{"formula": "KScHf2O6", "sg": "Amm2, orthorhombic", "xc": "PBEsol", "mean atomic volume [Å3/atom]": 13.5}